formula  symmetry  case  theory  remark  result
MgPbO2  P4mm, No. 99  -  vdW-DF-cx  doubtful: it relaxed to a cell whose proportions differ from the given one's by over 8%  average volume per atom 16.5 Å³/atom
ordered Sn0.25Ge0.5Si0.25O2  Imm2, No. 44  at 8 GPa  DFT (PBEsol)  -  electron effective mass 0.28 m_e
In2AsAlN4  Pm, No. 6  -  DFT (LDA)  -  calculated direct band gap 0.446 eV
half-Heusler YNiBi  -  -  DFT (LDA)  -  G_VRH 60.58 GPa; polycrystalline Young's modulus (Hill) 151.5 GPa; C11 203.2 GPa; C12 50.19 GPa; C44 51.80 GPa
PbZnSnSe4  I-4, No. 82  +2% uniaxial strain along [001]  HSE06@PBE  -  calculated energy gap 1.21 eV
ordered Cd0.5Zn0.5Sn2O5  Amm2, No. 38  -  MACE-MPA-0 (machine-learned potential)  -  wavenumber of the lowest-lying optical phonon at the Brillouin zone centre (negative if imaginary) 67.23 cm-1
CaZn3O4  I-42m, No. 121  -  DFT (r2SCAN)  -  average volume per atom 13.0 Å³/atom
SiP2O7  P63/m, No. 176  -1.5% biaxial strain in the (0001) plane  SevenNet-0 (machine-learned potential)  -  elastic strain energy 2.319 meV/atom; average in-plane normal stress (+ tensile, − compressive) -2.091 GPa